When chalcopyrite AlAgSe<sub>2</sub> (I-42d, no. 122) is calculated with AMSET without the carriers' screening of phonons (r2SCAN's bands fitted to HSE06's, with spin-orbit coupling), the p-type carrier mobility at 600 K computed with AMSET is 5 cm² V⁻¹ s⁻¹, the peak thermoelectric power factor (PF) for holes calculated with AMSET at 600 K is 11.0 μW/(cm K²), the p-type Seebeck coefficient S (10¹⁹ cm⁻³, 600 K, AMSET) is 502 μV/K, the figure of merit zT at 600 K and optimal hole doping, using an assumed value of κ<sub>l</sub> is 0.45, the AMSET hole mobility along the second-best axis at 600 K is 5 cm² V⁻¹ s⁻¹ and the polar optical phonon scattering rate of holes in the pure crystal at 600 K is 226.3 per ps. When Tm<sub>3</sub>AsS<sub>2</sub> (Immm, no. 71) is calculated with r²SCAN (remark: 4f moments left out), the total magnetic moment per atom is 0.00 μ_B/atom. When BeCu<sub>2</sub>GeTe<sub>4</sub> (I-42m, no. 121) (temperature: 300) is calculated with r2SCAN+rVV10, the τ<sub>4ph</sub>⁻¹/τ<sub>tot</sub>⁻¹ for heat-carrying modes (r2SCAN-BTE, T = 300 K) is 14.8 % and the phonon mean free path at which the normalized cumulative κ<sub>L</sub> reaches 0.5 (BTE with r2SCAN, T = 300 K) is 202.2 nm. When ZnCo<sub>2</sub>Lu<sub>2</sub> (Cmmm, no. 65) is calculated with r²SCAN, the modulus of rigidity is 34 GPa and the modulus of elasticity is 89 GPa. When PtZnNa<sub>2</sub>O<sub>4</sub> (P2/c, no. 13) is calculated with G0W0 with spin-orbit coupling, the calculated E<sub>g</sub> is 3.96 eV. When Al<sub>2</sub>Pd<sub>2</sub>La (P4/nmm, no. 129) is calculated with r²SCAN, the heat of formation is -0.89 eV per atom. We ran r2SCANh on AgTeO<sub>3</sub> (P2<sub>1</sub>/m, no. 11) and found that its V/N is 13.8 Å³/atom. When Al<sub>2</sub>CoMn (I4/mmm, no. 139) is calculated with r²SCAN, the heat of formation is -0.35 eV per atom. We ran HSE on AlGaCu<sub>2</sub>O<sub>4</sub> (P-3m1, no. 164) and found that its calculated minimum direct band gap is 3.92 eV, its D<sub>calc</sub> is 5.71 g/cc and its formation energy ΔE<sub>cp</sub> relative to the most competing phases is 10 meV per atom. We ran r2SCAN with independent particles and r2SCAN's gap, at long wavelengths on CsPaO3 (Pm-3m) (gap: own, wavelength: 589, thickness: 500) and found that its n(0) (IPA) is 2.16 and its Δn(ω→0) in the IPA is 0.000. When Al<sub>3</sub>Zr<sub>3</sub>N (Fd-3m, no. 227) (temperature: 300, mass of: Zr, mass: 178.5) is calculated with Boltzmann equation in the hybrid HSE06, with Zr's mass set to 178.5, the mean frequency-normalised phonon broadening at room temperature from HSE06 Boltzmann transport with one element's atomic mass artificially changed is 0.62 %, the wave-like tunneling fraction of κ<sub>L</sub> at room temperature from the HSE06 Boltzmann transport equation with one element's atomic mass altered is 3.07 %, the four-phonon scattering fraction for heat-carrying phonons at room temperature (BTE, HSE06, one element's mass changed) is 2.5 % and the phonon mean free path at 50% cumulative lattice thermal conductivity at room temperature (BTE, HSE06, one element's mass changed) is 66.5 nm. When Sb<sub>8</sub>S<sub>3</sub> (P2<sub>1</sub>/m, no. 11) is calculated with rev-vdW-DF2, the V/N is 28.2 Å³/atom.